Calculated properties

monoclinic MoTa2K3O9 (No. 12); r²SCAN+U; field gradient Vzz (Ta): 18.5 ×10²¹ V/m²; field gradient's asymmetry (Ta): 0.03; quadrupole coupling size (Ta): 1420 MHz; highest NQR line (Ta): 304 MHz; field gradient Vzz (Mo): 0.51 ×10²¹ V/m²; field gradient's asymmetry (Mo): 0.63
triclinic BaP15 (No. 2); r²SCAN+rVV10; field gradient Vzz (Ba): -8.06 ×10²¹ V/m²; field gradient's asymmetry (Ba): 0.36; quadrupole coupling size (Ba): 46.0 MHz; highest NQR line (Ba): 23.5 MHz
LiHgI3 (Cmc21); r²SCAN+rVV10; field gradient Vzz (Li): 0.009 ×10²¹ V/m²; field gradient's asymmetry (Li): 0.72; quadrupole coupling size (Li): 0.0085 MHz; highest NQR line (Li): 0.0046 MHz
V8Rh (I4/mmm); r²SCAN; field gradient Vzz (Rh): 8.40 ×10²¹ V/m²; field gradient's asymmetry (Rh): 0.00